First-principles data

- reaction Cu(dmap)2* → Cu(CH3N(CH3)CH2C(CH3)O)(dmap)* + H* on Al-terminated θ-CuAl2(001), dmap: 1-dimethylamino-2-propoxide: r2SCAN+rVV10//rev-vdW-DF2 (remark: the same calculation in rev-vdW-DF2 missed its lab check; the barrier may be too low, as DFT didn't follow the whole path) activation barrier from the adsorbed reactant 1.37 eV, energy of the transition state relative to the gas-phase reactant -3.24 eV
- O-transfer step from adsorbed PFO to the Mo(110) surface, PFO* → PF* + O*: rev-vdW-DF2 (remark: this method missed its lab check) activation barrier from the adsorbed reactant 0.42 eV
- reaction CH3C(CH3)CHC(CH3)CH3* → Hdmpd* + H* on Ru(10-15), Hdmpd: 2,4-dimethyl-1,3-pentadiene: r2SCAN+rVV10//rev-vdW-DF2 (remark: the same calculation in rev-vdW-DF2 missed its lab check) activation barrier from the adsorbed reactant 0.09 eV
- the reaction SiCl3OCH(CH2N(CH3)2)(CH3)* → SiCl2OCH(CH2N(CH3)2)(CH3)* + Cl* on Si-terminated NiSi2(111): rev-vdW-DF2 (remark: this method missed its lab check) activation barrier from the adsorbed reactant 0.55 eV, energy of the transition state relative to the gas-phase reactant -0.60 eV